First-principles data

CdZn3S2Se2 in Pm by LDA -> computed widest gap near the Fermi level 1.129 eV, computed gap between filled and empty levels 1.129 eV